Relaxed structures from a DFT study of interstitial O at the prismatic ⟨a⟩ edge dislocation in Zr (P63/mmc)

They can include metastable forms and reference structures, such as a clean host or a free molecule. Learned potentials proposed many of the starting structures, and made any amorphous part.

The defect in the dipole's cell (OZr648), relaxed in PBEsol with the first 428 atoms held:
649
Lattice="42.8226 0 0 1.4974 33.2304 0 0 0 10.2462" pbc="T T T"
Zr 32.232 1.549 0.002
Zr 35.514 1.585 0.002
Zr 38.797 1.658 0.001
Zr 42.098 1.768 0.001
Zr 2.595 1.905 0.001
Zr 5.899 1.98 0.001
Zr 9.207 1.999 0
Zr 12.515 1.992 0
Zr 15.815 1.95 0.001
Zr 27.325 4.314 0.002
Zr 30.59 4.271 0.002
Zr 33.858 4.281 0.002
Zr 37.131 4.336 0.002
Zr 24.057 4.397 0.002
Zr 40.414 4.427 0.001
Zr 20.778 4.509 0.001
Zr 0.894 4.551 0.001
Zr 17.471 4.646 0.001
Zr 4.231 4.682 0.001
Zr 7.544 4.727 0
Zr 10.853 4.735 0
Zr 14.162 4.714 0.001
Zr 28.981 7.032 0.002
Zr 32.212 7.011 0.002
Zr 35.45 7.041 0.002
Zr 25.745 7.098 0.002
Zr 38.702 7.116 0.001
Zr 22.488 7.199 0.002
Zr 41.988 7.227 0.001
Zr 19.185 7.325 0.002
Zr 2.51 7.369 0
Zr 5.886 7.537 -0.001
Zr 15.815 7.493 0.002
Zr 9.193 7.571 0
Zr 12.492 7.559 0
Zr 27.467 9.833 0.002
Zr 30.615 9.784 0.002
Zr 33.768 9.786 0.002
Zr 36.917 9.84 0.002
Zr 24.33 9.92 0.002
Zr 40.05 9.937 0.001
Zr 21.213 10.041 0.002
Zr 43.151 10.082 0
Zr 18.153 10.219 0.001
Zr 3.355 10.304 0
Zr 6.324 10.525 0
Zr 15.158 10.459 0
Zr 9.267 10.57 -0.001
Zr 12.204 10.558 0.001
Zr 29.077 12.608 0.002
Zr 32.178 12.577 0.002
Zr 35.278 12.61 0.002
Zr 38.373 12.695 0.002
Zr 41.447 12.831 0.001
Zr 1.659 13.036 0
Zr 19.847 12.976 0.001
Zr 4.687 13.236 0
Zr 16.818 13.181 0.001
Zr 7.727 13.33 0
Zr 10.751 13.344 0
Zr 13.777 13.309 0.001
Zr 33.693 15.406 0.002
Zr 36.757 15.468 0.002
Zr 39.818 15.588 0.002
Zr 42.86 15.772 0.001
Zr 3.085 15.954 0
Zr 15.351 16.044 0
Zr 6.154 16.076 0
Zr 9.221 16.135 0
Zr 12.281 16.124 0
Zr 38.214 18.342 0.002
Zr 41.251 18.511 0.001
Zr 1.485 18.677 0.001
Zr 4.565 18.797 0
Zr 7.654 18.88 0
Zr 10.747 18.906 0
Zr 13.839 18.861 0
Zr 39.639 21.227 0.002
Zr 42.685 21.39 0.002
Zr 2.952 21.513 0.001
Zr 6.061 21.604 0
Zr 12.302 21.647 0
Zr 9.18 21.653 0
Zr 38.037 23.979 0.003
Zr 41.047 24.099 0.002
Zr 1.312 24.213 0.001
Zr 4.434 24.31 0.001
Zr 7.579 24.374 0
Zr 10.735 24.395 0
Zr 38.808 26.79 0.002
Zr 42.164 26.887 0.002
Zr 2.624 26.989 0.001
Zr 5.873 27.066 0.001
Zr 9.109 27.109 0
Zr 12.341 27.111 0
Zr 37.078 29.42 0.001
Zr 40.378 29.477 0.001
Zr 43.692 29.613 0.001
Zr 4.163 29.723 0.001
Zr 7.441 29.791 0
Zr 10.717 29.817 0
Zr 38.689 32.14 0.002
Zr 41.984 32.232 0.001
Zr 2.478 32.367 0.001
Zr 5.774 32.464 0.001
Zr 9.064 32.509 0
Zr 12.359 32.514 0
Zr 33.878 0.727 2.563
Zr 37.167 0.782 2.563
Zr 40.465 0.885 2.563
Zr 0.959 1.019 2.562
Zr 4.252 1.104 2.562
Zr 7.548 1.144 2.562
Zr 10.858 1.146 2.562
Zr 14.158 1.115 2.562
Zr 28.945 3.427 2.563
Zr 32.221 3.416 2.563
Zr 35.497 3.45 2.563
Zr 38.778 3.525 2.563
Zr 42.074 3.641 2.563
Zr 19.111 3.702 2.562
Zr 2.565 3.772 2.562
Zr 5.868 3.815 2.562
Zr 9.192 3.811 2.562
Zr 12.52 3.81 2.562
Zr 15.829 3.793 2.562
Zr 30.59 6.118 2.563
Zr 33.822 6.127 2.563
Zr 24.126 6.227 2.563
Zr 27.36 6.154 2.563
Zr 37.06 6.177 2.563
Zr 20.871 6.325 2.563
Zr 40.314 6.259 2.563
Zr 0.78 6.364 2.562
Zr 4.149 6.444 2.561
Zr 7.514 6.436 2.561
Zr 10.855 6.436 2.562
Zr 14.204 6.439 2.563
Zr 17.565 6.43 2.563
Zr 32.183 8.837 2.564
Zr 25.886 8.916 2.563
Zr 29.029 8.854 2.564
Zr 35.339 8.866 2.564
Zr 38.481 8.937 2.563
Zr 22.765 9.011 2.563
Zr 41.598 9.038 2.562
Zr 19.672 9.122 2.563
Zr 1.852 9.156 2.561
Zr 7.788 9.242 2.561
Zr 10.742 9.245 2.56
Zr 13.693 9.245 2.559
Zr 4.849 9.253 2.56
Zr 16.643 9.253 2.563
Zr 27.494 11.63 2.563
Zr 30.61 11.58 2.564
Zr 33.733 11.583 2.563
Zr 36.851 11.641 2.563
Zr 24.39 11.719 2.563
Zr 39.957 11.738 2.563
Zr 21.299 11.835 2.563
Zr 43.042 11.869 2.562
Zr 3.256 12.031 2.561
Zr 18.245 11.991 2.562
Zr 6.252 12.135 2.561
Zr 9.245 12.12 2.561
Zr 12.247 12.128 2.562
Zr 15.234 12.129 2.562
Zr 32.161 14.324 2.564
Zr 35.254 14.362 2.564
Zr 38.341 14.453 2.564
Zr 41.419 14.58 2.563
Zr 1.649 14.751 2.562
Zr 4.686 14.91 2.562
Zr 16.806 14.877 2.562
Zr 7.721 14.977 2.562
Zr 10.741 14.984 2.562
Zr 13.764 14.97 2.562
Zr 36.75 17.173 2.564
Zr 39.817 17.304 2.563
Zr 42.862 17.494 2.562
Zr 3.083 17.668 2.562
Zr 6.146 17.778 2.561
Zr 9.209 17.829 2.561
Zr 12.265 17.821 2.561
Zr 38.212 20.021 2.564
Zr 41.238 20.234 2.563
Zr 1.455 20.429 2.563
Zr 4.534 20.555 2.562
Zr 7.631 20.631 2.562
Zr 10.731 20.654 2.562
Zr 39.538 22.972 2.564
Zr 42.577 23.181 2.563
Zr 2.863 23.314 2.562
Zr 6 23.404 2.562
Zr 12.303 23.443 2.561
Zr 9.15 23.45 2.561
Zr 40.446 25.893 2.564
Zr 43.78 26.027 2.563
Zr 4.234 26.131 2.562
Zr 7.483 26.199 2.562
Zr 10.718 26.221 2.562
Zr 38.716 28.563 2.563
Zr 42.052 28.706 2.563
Zr 2.528 28.824 2.562
Zr 5.808 28.908 2.562
Zr 9.079 28.956 2.562
Zr 12.346 28.957 2.561
Zr 37.046 31.26 2.563
Zr 40.349 31.346 2.563
Zr 43.67 31.486 2.562
Zr 4.143 31.59 2.562
Zr 7.425 31.656 2.562
Zr 10.708 31.683 2.562
Zr 13.991 31.662 2.562
Zr 32.232 1.549 5.125
Zr 35.515 1.585 5.125
Zr 38.797 1.658 5.125
Zr 42.098 1.768 5.124
Zr 2.595 1.905 5.124
Zr 5.899 1.98 5.124
Zr 9.207 1.999 5.123
Zr 12.515 1.992 5.123
Zr 15.815 1.95 5.124
Zr 27.325 4.314 5.125
Zr 30.59 4.271 5.125
Zr 33.857 4.28 5.125
Zr 37.131 4.336 5.125
Zr 24.057 4.397 5.125
Zr 40.414 4.427 5.124
Zr 20.778 4.509 5.124
Zr 0.894 4.551 5.124
Zr 17.471 4.646 5.124
Zr 4.231 4.682 5.124
Zr 7.544 4.728 5.123
Zr 10.853 4.735 5.123
Zr 14.162 4.714 5.124
Zr 28.981 7.032 5.125
Zr 32.212 7.011 5.125
Zr 35.45 7.041 5.125
Zr 25.745 7.098 5.125
Zr 38.702 7.116 5.125
Zr 22.489 7.199 5.125
Zr 41.988 7.227 5.124
Zr 19.185 7.325 5.125
Zr 2.51 7.369 5.123
Zr 5.886 7.537 5.122
Zr 15.815 7.493 5.125
Zr 9.193 7.571 5.123
Zr 12.492 7.559 5.123
Zr 27.467 9.833 5.125
Zr 30.615 9.784 5.125
Zr 33.768 9.786 5.125
Zr 36.917 9.84 5.125
Zr 24.33 9.92 5.125
Zr 40.05 9.937 5.124
Zr 21.213 10.041 5.125
Zr 43.151 10.082 5.123
Zr 18.153 10.219 5.124
Zr 3.355 10.304 5.123
Zr 6.324 10.525 5.123
Zr 15.158 10.459 5.123
Zr 9.267 10.57 5.123
Zr 12.204 10.558 5.124
Zr 29.077 12.608 5.125
Zr 32.178 12.577 5.125
Zr 35.278 12.609 5.125
Zr 38.373 12.694 5.125
Zr 41.447 12.831 5.124
Zr 1.659 13.036 5.123
Zr 19.847 12.975 5.125
Zr 4.687 13.236 5.123
Zr 16.818 13.181 5.124
Zr 7.727 13.33 5.123
Zr 10.75 13.344 5.123
Zr 13.776 13.309 5.124
Zr 33.693 15.406 5.125
Zr 36.757 15.468 5.125
Zr 39.818 15.588 5.125
Zr 42.86 15.772 5.124
Zr 3.085 15.954 5.123
Zr 15.351 16.044 5.124
Zr 6.154 16.076 5.123
Zr 9.221 16.135 5.123
Zr 12.281 16.124 5.123
Zr 38.214 18.342 5.125
Zr 41.251 18.511 5.124
Zr 1.485 18.677 5.124
Zr 4.565 18.797 5.123
Zr 7.654 18.88 5.123
Zr 10.747 18.906 5.123
Zr 13.839 18.861 5.123
Zr 39.639 21.227 5.125
Zr 42.685 21.39 5.125
Zr 2.952 21.513 5.124
Zr 6.061 21.604 5.123
Zr 12.302 21.647 5.123
Zr 9.18 21.653 5.123
Zr 38.036 23.979 5.126
Zr 41.047 24.099 5.125
Zr 1.312 24.213 5.125
Zr 4.434 24.31 5.124
Zr 7.579 24.374 5.123
Zr 10.735 24.395 5.123
Zr 38.808 26.79 5.125
Zr 42.164 26.887 5.125
Zr 2.624 26.989 5.124
Zr 5.873 27.066 5.124
Zr 9.109 27.109 5.123
Zr 12.341 27.111 5.123
Zr 37.078 29.42 5.124
Zr 40.378 29.477 5.124
Zr 43.693 29.613 5.124
Zr 4.163 29.723 5.124
Zr 7.441 29.791 5.123
Zr 10.717 29.817 5.123
Zr 38.689 32.14 5.125
Zr 41.984 32.232 5.124
Zr 2.478 32.367 5.124
Zr 5.774 32.464 5.124
Zr 9.064 32.509 5.124
Zr 12.359 32.514 5.123
Zr 33.878 0.727 7.686
Zr 37.167 0.782 7.686
Zr 40.465 0.885 7.686
Zr 0.959 1.019 7.685
Zr 4.252 1.104 7.685
Zr 7.547 1.144 7.685
Zr 10.857 1.146 7.685
Zr 14.158 1.115 7.685
Zr 28.945 3.427 7.686
Zr 32.221 3.416 7.686
Zr 35.497 3.45 7.686
Zr 38.778 3.526 7.686
Zr 42.074 3.641 7.686
Zr 19.111 3.702 7.685
Zr 2.565 3.772 7.686
Zr 5.868 3.815 7.685
Zr 9.192 3.811 7.685
Zr 12.52 3.81 7.685
Zr 15.829 3.793 7.685
Zr 30.59 6.118 7.686
Zr 33.822 6.127 7.686
Zr 24.126 6.227 7.686
Zr 27.36 6.154 7.686
Zr 37.06 6.177 7.686
Zr 20.871 6.325 7.686
Zr 40.314 6.259 7.686
Zr 0.78 6.364 7.685
Zr 4.149 6.444 7.684
Zr 7.513 6.436 7.684
Zr 10.855 6.436 7.685
Zr 14.203 6.439 7.686
Zr 17.565 6.43 7.686
Zr 32.183 8.837 7.687
Zr 25.886 8.916 7.686
Zr 29.029 8.854 7.687
Zr 35.339 8.866 7.687
Zr 38.481 8.937 7.686
Zr 22.765 9.011 7.686
Zr 41.598 9.038 7.685
Zr 19.672 9.122 7.686
Zr 1.852 9.156 7.684
Zr 7.788 9.242 7.684
Zr 10.742 9.245 7.683
Zr 13.693 9.245 7.682
Zr 4.849 9.253 7.683
Zr 16.643 9.253 7.686
Zr 27.495 11.63 7.686
Zr 30.61 11.58 7.687
Zr 33.733 11.583 7.687
Zr 36.851 11.641 7.686
Zr 24.39 11.719 7.686
Zr 39.957 11.738 7.686
Zr 21.299 11.835 7.686
Zr 43.042 11.869 7.685
Zr 3.256 12.031 7.684
Zr 18.245 11.991 7.685
Zr 6.252 12.135 7.684
Zr 9.245 12.12 7.684
Zr 12.247 12.129 7.685
Zr 15.234 12.129 7.685
Zr 32.161 14.324 7.687
Zr 35.254 14.362 7.687
Zr 38.341 14.453 7.687
Zr 41.419 14.58 7.686
Zr 1.649 14.751 7.685
Zr 4.686 14.91 7.685
Zr 16.806 14.877 7.685
Zr 7.721 14.977 7.685
Zr 10.741 14.984 7.685
Zr 13.764 14.969 7.685
Zr 36.75 17.173 7.687
Zr 39.817 17.304 7.686
Zr 42.862 17.494 7.685
Zr 3.083 17.668 7.685
Zr 6.146 17.778 7.684
Zr 9.209 17.829 7.684
Zr 12.265 17.821 7.684
Zr 38.212 20.021 7.687
Zr 41.238 20.234 7.686
Zr 1.455 20.429 7.686
Zr 4.534 20.555 7.685
Zr 7.631 20.631 7.685
Zr 10.731 20.654 7.685
Zr 39.538 22.973 7.687
Zr 42.577 23.181 7.686
Zr 2.863 23.314 7.685
Zr 6 23.404 7.685
Zr 12.303 23.443 7.684
Zr 9.15 23.45 7.684
Zr 40.446 25.893 7.687
Zr 43.78 26.027 7.686
Zr 4.234 26.131 7.685
Zr 7.483 26.199 7.685
Zr 10.719 26.221 7.684
Zr 38.716 28.563 7.686
Zr 42.052 28.706 7.686
Zr 2.528 28.824 7.685
Zr 5.808 28.908 7.685
Zr 9.079 28.956 7.684
Zr 12.346 28.957 7.685
Zr 37.046 31.26 7.686
Zr 40.349 31.346 7.686
Zr 43.67 31.486 7.686
Zr 4.143 31.59 7.685
Zr 7.425 31.656 7.685
Zr 10.708 31.683 7.685
Zr 13.991 31.662 7.685
Zr 25.67 1.622 0.003
Zr 28.945 1.561 0.002
Zr 19.101 1.845 0
Zr 25.979 12.684 0.001
Zr 22.895 12.802 0.001
Zr 30.639 15.397 0.003
Zr 27.569 15.464 0.003
Zr 24.506 15.57 0.001
Zr 29.145 18.243 0.008
Zr 32.166 18.24 0.006
Zr 26.097 18.339 0.002
Zr 35.179 18.257 0.004
Zr 16.928 18.774 0
Zr 27.698 21.07 0.021
Zr 30.67 21.084 0.018
Zr 33.662 21.106 0.006
Zr 36.643 21.1 0.005
Zr 21.623 21.406 0.005
Zr 29.253 23.961 0.026
Zr 32.174 23.978 0.013
Zr 35.113 23.995 0.006
Zr 25.246 26.77 0
Zr 28.666 26.765 0
Zr 32.055 26.786 0.006
Zr 35.422 26.799 0.006
Zr 21.997 26.92 0.007
Zr 27.083 29.415 0.021
Zr 30.395 29.398 0.004
Zr 33.737 29.413 0.003
Zr 28.77 32.102 0.005
Zr 32.071 32.072 0.004
Zr 35.389 32.086 0.001
Zr 25.487 32.184 0.001
Zr 22.205 32.292 -0.001
Zr 15.64 32.488 0.001
Zr 26.351 23.902 0.144
Zr 26.085 20.047 2.546
Zr 21.71 23.192 2.542
Zr 23.738 25.895 2.538
Zr 20.403 26.012 2.549
Zr 22.151 28.736 2.545
Zr 27.295 0.742 2.562
Zr 30.582 0.713 2.564
Zr 24.01 0.818 2.563
Zr 20.722 0.936 2.559
Zr 17.434 1.046 2.56
Zr 25.676 3.484 2.563
Zr 22.401 3.579 2.563
Zr 25.982 14.446 2.563
Zr 29.067 14.361 2.565
Zr 22.903 14.562 2.561
Zr 19.847 14.718 2.561
Zr 30.628 17.094 2.566
Zr 33.687 17.097 2.566
Zr 27.557 17.178 2.566
Zr 24.492 17.299 2.561
Zr 21.446 17.476 2.559
Zr 18.401 17.643 2.558
Zr 15.335 17.754 2.561
Zr 29.139 19.896 2.576
Zr 32.161 19.879 2.573
Zr 35.177 19.907 2.568
Zr 23.062 20.221 2.554
Zr 20.013 20.417 2.554
Zr 16.932 20.533 2.558
Zr 13.834 20.614 2.56
Zr 27.796 22.735 2.626
Zr 30.725 22.664 2.581
Zr 33.643 22.659 2.57
Zr 36.573 22.723 2.567
Zr 24.734 22.959 2.57
Zr 18.595 23.292 2.557
Zr 15.453 23.383 2.558
Zr 27.107 25.748 2.58
Zr 30.435 25.68 2.57
Zr 33.736 25.668 2.569
Zr 37.052 25.71 2.566
Zr 17.167 26.12 2.553
Zr 13.943 26.19 2.559
Zr 28.778 28.5 2.569
Zr 32.09 28.497 2.568
Zr 35.398 28.515 2.566
Zr 25.456 28.594 2.566
Zr 18.871 28.819 2.552
Zr 15.603 28.905 2.558
Zr 30.422 31.23 2.567
Zr 33.735 31.236 2.566
Zr 27.126 31.283 2.561
Zr 23.835 31.382 2.566
Zr 20.53 31.514 2.555
Zr 17.262 31.599 2.558
Zr 25.673 1.626 5.124
Zr 28.948 1.564 5.126
Zr 22.393 1.717 5.125
Zr 19.101 1.845 5.122
Zr 25.979 12.683 5.124
Zr 22.895 12.801 5.124
Zr 30.639 15.399 5.127
Zr 27.568 15.462 5.125
Zr 24.505 15.569 5.124
Zr 21.461 15.736 5.123
Zr 18.416 15.914 5.124
Zr 29.147 18.235 5.134
Zr 32.159 18.242 5.129
Zr 26.094 18.335 5.116
Zr 35.176 18.259 5.127
Zr 23.059 18.493 5.126
Zr 20.003 18.657 5.12
Zr 16.925 18.77 5.12
Zr 27.669 21.055 5.125
Zr 30.649 21.106 5.133
Zr 33.654 21.114 5.133
Zr 36.641 21.1 5.128
Zr 24.667 21.223 5.129
Zr 21.611 21.386 5.109
Zr 18.52 21.498 5.12
Zr 15.417 21.588 5.122
Zr 26.276 23.968 5.137
Zr 29.227 24 5.132
Zr 32.167 23.983 5.144
Zr 35.11 23.996 5.134
Zr 23.247 24.096 5.111
Zr 20.156 24.209 5.127
Zr 17.035 24.301 5.116
Zr 13.892 24.369 5.122
Zr 25.377 26.817 5.125
Zr 32.067 26.788 5.133
Zr 35.425 26.8 5.127
Zr 21.999 26.917 5.071
Zr 18.776 26.997 5.116
Zr 15.559 27.068 5.12
Zr 27.113 29.449 5.12
Zr 30.408 29.408 5.13
Zr 33.741 29.416 5.131
Zr 23.798 29.507 5.132
Zr 17.244 29.746 5.114
Zr 20.503 29.659 5.106
Zr 13.985 29.801 5.122
Zr 28.778 32.114 5.128
Zr 32.076 32.079 5.128
Zr 35.391 32.088 5.126
Zr 25.498 32.178 5.126
Zr 22.203 32.292 5.118
Zr 18.913 32.416 5.12
Zr 15.641 32.487 5.122
Zr 28.701 26.785 5.153
Zr 23.678 26 7.59
Zr 27.291 0.742 7.689
Zr 30.578 0.712 7.689
Zr 24.013 0.822 7.684
Zr 20.716 0.937 7.683
Zr 17.432 1.048 7.683
Zr 25.676 3.484 7.687
Zr 22.4 3.58 7.685
Zr 25.983 14.445 7.686
Zr 29.067 14.361 7.688
Zr 22.905 14.563 7.685
Zr 19.849 14.722 7.685
Zr 30.63 17.093 7.693
Zr 33.688 17.097 7.688
Zr 27.556 17.176 7.688
Zr 24.497 17.3 7.686
Zr 21.448 17.486 7.681
Zr 18.403 17.65 7.683
Zr 15.337 17.756 7.685
Zr 29.144 19.897 7.692
Zr 32.161 19.877 7.69
Zr 35.177 19.906 7.689
Zr 26.105 20.024 7.68
Zr 23.07 20.259 7.67
Zr 20.028 20.426 7.679
Zr 16.938 20.531 7.682
Zr 13.835 20.615 7.685
Zr 27.792 22.712 7.669
Zr 30.722 22.651 7.699
Zr 33.641 22.664 7.692
Zr 36.574 22.723 7.689
Zr 24.841 23.09 7.707
Zr 21.737 23.179 7.672
Zr 18.598 23.294 7.681
Zr 15.457 23.385 7.682
Zr 30.425 25.661 7.699
Zr 33.735 25.672 7.695
Zr 37.051 25.711 7.69
Zr 20.423 26.037 7.666
Zr 17.174 26.117 7.675
Zr 13.944 26.19 7.682
Zr 28.74 28.503 7.689
Zr 32.068 28.494 7.693
Zr 35.394 28.514 7.689
Zr 25.476 28.608 7.67
Zr 22.1 28.746 7.664
Zr 18.852 28.835 7.673
Zr 15.603 28.907 7.68
Zr 30.41 31.226 7.689
Zr 33.729 31.234 7.689
Zr 27.121 31.279 7.694
Zr 23.823 31.398 7.676
Zr 20.524 31.516 7.676
Zr 17.255 31.601 7.681
Zr 26.965 25.637 7.757
O 25.081 24.96 8.923
Zr 22.393 1.721 10.245
Zr 21.462 15.739 10.243
Zr 18.417 15.917 10.244
Zr 23.061 18.497 10.238
Zr 20.01 18.665 10.243
Zr 24.655 21.233 10.23
Zr 18.525 21.501 10.241
Zr 15.42 21.589 10.243
Zr 20.159 24.219 10.241
Zr 23.302 24.192 10.193
Zr 17.038 24.304 10.242
Zr 13.893 24.369 10.244
Zr 18.773 27.001 10.233
Zr 15.558 27.069 10.239
Zr 23.806 29.54 10.24
Zr 17.242 29.747 10.245
Zr 20.498 29.664 10.24
Zr 13.985 29.802 10.245
Zr 18.913 32.419 10.242

The defect in the perfect supercell (OZr256), relaxed in PBEsol with the first 40 atoms held:
257
Lattice="25.4644 0 0 12.7322 22.0528 0 0 0 10.2462" pbc="T T T"
Zr 17.507 4.594 0
Zr 17.507 10.108 0
Zr 12.732 12.864 0
Zr 22.281 12.864 0
Zr 27.056 15.621 0
Zr 30.239 15.621 0
Zr 33.422 15.621 0
Zr 28.648 18.377 0
Zr 31.831 18.377 0
Zr 30.239 21.134 0
Zr 17.507 0.919 2.562
Zr 17.507 6.432 2.562
Zr 15.915 9.189 2.562
Zr 19.098 9.189 2.562
Zr 14.324 11.945 2.562
Zr 17.507 11.945 2.562
Zr 20.69 11.945 2.562
Zr 9.549 14.702 2.562
Zr 25.464 14.702 2.562
Zr 30.239 17.459 2.562
Zr 17.507 4.594 5.123
Zr 17.507 10.108 5.123
Zr 12.732 12.864 5.123
Zr 22.281 12.864 5.123
Zr 27.056 15.621 5.123
Zr 30.239 15.621 5.123
Zr 33.422 15.621 5.123
Zr 28.648 18.377 5.123
Zr 31.831 18.377 5.123
Zr 30.239 21.134 5.123
Zr 17.507 0.919 7.685
Zr 17.507 6.432 7.685
Zr 15.915 9.189 7.685
Zr 19.098 9.189 7.685
Zr 14.324 11.945 7.685
Zr 17.507 11.945 7.685
Zr 20.69 11.945 7.685
Zr 9.549 14.702 7.685
Zr 25.464 14.702 7.685
Zr 30.239 17.459 7.685
Zr 15.917 1.838 0
Zr 19.099 1.838 0
Zr 11.149 4.598 0.001
Zr 14.327 4.595 0.002
Zr 20.689 4.595 0.002
Zr 23.866 4.598 0.001
Zr 9.556 7.356 0.001
Zr 12.737 7.354 -0.001
Zr 15.917 7.352 0.001
Zr 19.098 7.352 0.001
Zr 22.279 7.354 -0.001
Zr 25.459 7.357 0.001
Zr 11.142 10.11 0.002
Zr 14.325 10.108 0.001
Zr 20.69 10.109 0.001
Zr 23.873 10.11 0.002
Zr 30.24 10.115 -0.001
Zr 9.55 12.865 0
Zr 15.916 12.864 0.001
Zr 19.099 12.864 0.001
Zr 25.464 12.865 0.001
Zr 28.648 12.866 0
Zr 31.831 12.865 -0.001
Zr 11.142 15.621 0
Zr 14.324 15.619 0.002
Zr 17.508 15.617 -0.001
Zr 20.692 15.62 0.002
Zr 23.874 15.62 0.001
Zr 15.915 18.37 0.001
Zr 19.101 18.37 0.001
Zr 25.466 18.377 0
Zr 35.014 18.377 -0.001
Zr 23.879 21.131 -0.001
Zr 27.057 21.134 0
Zr 33.422 21.134 -0.001
Zr 36.6 21.131 -0.001
O 4.774 2.756 1.282
Zr 1.577 0.911 2.569
Zr 4.775 0.919 2.568
Zr 7.971 0.91 2.571
Zr 11.147 0.915 2.562
Zr 14.325 0.918 2.56
Zr 20.687 0.918 2.56
Zr 23.865 0.915 2.562
Zr 3.184 3.675 2.569
Zr 6.364 3.674 2.571
Zr 9.557 3.68 2.57
Zr 12.732 3.675 2.565
Zr 15.915 3.675 2.562
Zr 19.097 3.675 2.562
Zr 22.281 3.674 2.564
Zr 25.455 3.68 2.57
Zr 4.774 6.448 2.57
Zr 7.965 6.436 2.571
Zr 11.145 6.435 2.563
Zr 14.324 6.432 2.562
Zr 20.689 6.432 2.562
Zr 23.866 6.435 2.563
Zr 27.047 6.436 2.569
Zr 6.366 9.196 2.561
Zr 9.549 9.189 2.565
Zr 12.732 9.189 2.563
Zr 22.28 9.189 2.562
Zr 25.464 9.189 2.564
Zr 28.645 9.197 2.562
Zr 7.957 11.947 2.56
Zr 11.14 11.945 2.562
Zr 23.872 11.946 2.561
Zr 27.054 11.947 2.56
Zr 30.238 11.949 2.562
Zr 12.731 14.701 2.562
Zr 15.915 14.701 2.562
Zr 19.098 14.701 2.562
Zr 22.281 14.701 2.561
Zr 28.646 14.703 2.561
Zr 31.83 14.702 2.561
Zr 11.139 17.456 2.56
Zr 14.322 17.459 2.564
Zr 17.506 17.451 2.563
Zr 20.69 17.458 2.564
Zr 23.873 17.456 2.56
Zr 27.056 17.458 2.561
Zr 33.421 17.458 2.561
Zr 12.725 20.21 2.561
Zr 15.915 20.204 2.57
Zr 19.097 20.205 2.569
Zr 22.286 20.209 2.561
Zr 25.467 20.212 2.563
Zr 28.647 20.215 2.561
Zr 31.829 20.214 2.561
Zr 35.009 20.213 2.563
Zr 3.177 1.834 5.115
Zr 6.373 1.834 5.117
Zr 9.556 1.843 5.12
Zr 12.736 1.839 5.123
Zr 15.917 1.838 5.123
Zr 19.098 1.838 5.123
Zr 22.279 1.839 5.122
Zr 25.459 1.843 5.12
Zr 4.776 4.604 5.117
Zr 7.969 4.601 5.134
Zr 11.146 4.599 5.126
Zr 14.327 4.596 5.125
Zr 20.688 4.596 5.124
Zr 23.869 4.599 5.127
Zr 27.045 4.601 5.133
Zr 6.373 7.355 5.12
Zr 9.556 7.354 5.126
Zr 12.736 7.353 5.125
Zr 15.917 7.352 5.124
Zr 19.098 7.352 5.124
Zr 22.279 7.354 5.126
Zr 25.459 7.354 5.126
Zr 28.642 7.355 5.12
Zr 7.96 10.111 5.123
Zr 11.143 10.11 5.125
Zr 14.325 10.109 5.124
Zr 20.689 10.109 5.124
Zr 23.872 10.11 5.124
Zr 27.054 10.111 5.123
Zr 30.24 10.108 5.121
Zr 9.55 12.865 5.123
Zr 15.916 12.864 5.124
Zr 19.099 12.863 5.124
Zr 25.464 12.865 5.123
Zr 28.647 12.865 5.122
Zr 31.832 12.865 5.122
Zr 11.141 15.62 5.123
Zr 14.324 15.618 5.124
Zr 17.508 15.617 5.126
Zr 20.691 15.619 5.124
Zr 23.873 15.62 5.123
Zr 12.732 18.375 5.123
Zr 15.918 18.372 5.127
Zr 19.098 18.372 5.126
Zr 22.283 18.375 5.123
Zr 25.465 18.377 5.122
Zr 35.014 18.377 5.122
Zr 14.324 21.127 5.119
Zr 17.507 21.122 5.133
Zr 20.691 21.128 5.12
Zr 23.873 21.134 5.121
Zr 27.057 21.135 5.122
Zr 33.422 21.135 5.122
Zr 36.607 21.135 5.122
Zr 1.58 0.912 7.675
Zr 4.774 0.91 7.693
Zr 7.967 0.912 7.676
Zr 11.144 0.914 7.682
Zr 14.325 0.917 7.684
Zr 20.687 0.917 7.684
Zr 23.867 0.915 7.682
Zr 3.175 3.679 7.691
Zr 6.372 3.68 7.695
Zr 9.554 3.671 7.689
Zr 12.735 3.675 7.686
Zr 15.915 3.675 7.685
Zr 19.097 3.675 7.685
Zr 22.277 3.674 7.685
Zr 25.458 3.671 7.689
Zr 4.773 6.444 7.676
Zr 7.956 6.439 7.689
Zr 11.139 6.431 7.686
Zr 14.324 6.432 7.686
Zr 20.688 6.431 7.686
Zr 23.872 6.432 7.687
Zr 27.055 6.439 7.689
Zr 6.364 9.195 7.682
Zr 9.55 9.191 7.686
Zr 12.732 9.189 7.686
Zr 22.281 9.19 7.686
Zr 25.462 9.191 7.685
Zr 28.648 9.194 7.682
Zr 7.957 11.948 7.684
Zr 11.14 11.945 7.685
Zr 23.872 11.946 7.685
Zr 27.055 11.948 7.685
Zr 30.238 11.949 7.683
Zr 12.731 14.7 7.685
Zr 15.914 14.701 7.686
Zr 19.099 14.701 7.686
Zr 22.282 14.701 7.685
Zr 28.646 14.703 7.684
Zr 31.83 14.703 7.684
Zr 11.138 17.456 7.684
Zr 14.321 17.455 7.685
Zr 17.506 17.458 7.687
Zr 20.691 17.455 7.685
Zr 23.874 17.456 7.685
Zr 27.056 17.457 7.684
Zr 33.42 17.457 7.684
Zr 12.726 20.212 7.682
Zr 15.908 20.211 7.689
Zr 19.104 20.211 7.688
Zr 22.286 20.213 7.683
Zr 25.467 20.213 7.683
Zr 28.648 20.214 7.684
Zr 31.828 20.214 7.684
Zr 35.009 20.213 7.683
Zr 3.185 1.84 10.238
Zr 6.366 1.838 10.241
Zr 9.558 1.833 10.238
Zr 12.733 1.839 10.244
Zr 22.282 1.838 10.243
Zr 25.457 1.833 10.238
Zr 4.774 4.594 10.241
Zr 7.971 4.603 10.24
Zr 27.043 4.603 10.239
Zr 6.366 7.362 10.238
Zr 28.649 7.362 10.239
Zr 7.959 10.108 10.244
Zr 27.056 10.108 10.244
Zr 12.733 18.377 10.243
Zr 22.282 18.378 10.244
Zr 14.317 21.13 10.238
Zr 17.508 21.118 10.239
Zr 20.699 21.131 10.239
